[GGA-PBE] monoclinic TaRuS4 (space group P2_1/c): E_f = -0.5 eV per atom
[r²SCAN] SiGa (space group Fm-3m): density ρ = 4.636 g/cm³, mean distance to the closest neighbouring atom = 2.597 Å, lattice parameter a = 5.194 Å, shortest interatomic distance involving Ga = 2.597 Å
[HSE06@PBE] rhombohedral Na3SbS3 (sodium thioantimonite) (space group R3c), P = 2 GPa: calculated bandgap = 3.2 eV
[rev-vdW-DF2] α-molybdenum ditelluride, (0001) biaxial strain, ε_∥ = +2%, ε_⊥ = 0: mean distance to the closest neighbouring atom = 2.746 Å, shortest bond length from Mo to its first coordination sphere = 2.746 Å, distance from molybdenum to the furthest atom in its first coordination sphere = 2.746 Å
[r²SCAN] monoclinic LiTlMn4O10 (space group Pm): net magnetization = 0.8 Bohr magnetons per atom
[PET-MAD-S 1.6+D3(BJ) (machine-learned potential)] K4Ag2AsBi (space group Amm2), +3% biaxial strain in the (001) plane, other dimensions held: E(ε) − E(0) = 7.050 meV atom⁻¹, average in-plane stress (tensile positive) = 1.056 GPa
[revPBE] tetragonal CoNiSi4 (space group P4/mmm): D(E) averaged from about 0.2 eV below to about 0.2 eV above E_F = 0.202 states/eV per atom
[PET-OMat-S (machine-learned potential)] monoclinic Au3Cu5Sn8 (space group Pm): bulk modulus K = 73 GPa
[LDA] orthorhombic InAl4As4Sb (space group Imm2): conduction-band effective mass = 0.12 m_0
[SevenNet-0+D3(BJ) (machine-learned potential)] cubic Ti5SiN8 (space group F-43m): Voigt–Reuss–Hill shear modulus = 88.23 GPa, polycrystalline Young's modulus (Hill) = 236.1 GPa, C11 = 340.7 GPa, C12 = 194.2 GPa, C44 = 99.88 GPa, Poisson's ratio (Voigt–Reuss–Hill average) = 0.338
[TPSS] wurtzite aluminum antimonide: total energy per atom referenced to the zinc-blende (B3) structure = 3.06 meV atom⁻¹
[PBE+U] orthorhombic BiMn2NiO6 (space group Cmcm): highest spin magnetic moment among all atomic sites = 3.690 μ_B
[PET-OMat-S (machine-learned potential)] Nb4WCN4 (space group P3m1): bulk modulus K = 313 GPa
[LAK] tetragonal ScSi2TaO8 (space group I-4m2) (remark: doubtful: it includes the strain energy of another functional's geometry): E_f = -3.3 eV per atom
[HSE06@PBE] trigonal Sn2S3Se (space group P3m1): calculated bandgap = 1.3 eV
[GGA-PBE] triclinic CsTlAs2F12 (space group P-1): lattice parameter a = 5.259 Å, cell parameter along the b axis = 5.266 Å, lattice constant c = 10.54 Å, density ρ = 4.170 g/cm³, mean distance to the closest neighbouring atom = 1.947 Å, shortest bond length from Tl to its first coordination sphere = 3.109 Å